| Formula | Case | Functional | Remark | ΔE‡ relative to the separated reactants [eV] | Activation barrier relative to the adsorbed state [eV] | Reaction energy from the separated reactants to the adsorbed products [eV] | ΔE$_{r}$ for non-interacting reactants going to non-interacting products [eV] |
|---|---|---|---|---|---|---|---|
| SiO$_{2}$(101) (α-cristobalite, 4.9 single SiOH/nm²) | reaction O-H* + MoO2Cl2 → O-MoO2Cl* + HCl at a full inhibitor layer of (dimethylamino)trimethylsilane (bound by SiMe3(NMe2) + H* → SiC3H9* + C2H7N; 2.5 per nm²), less one molecule per cell,, A = 1.63 nm² per cell | rev-vdW-DF2//r2SCAN+rVV10 | not checked against measurements | 0.21 | 0.79 | -0.10 | -0.01 |